Calculated properties

## CoGeSi (No. 216)
r²SCAN results
electrical resistivity at 300 K: 13.3 uOhm cm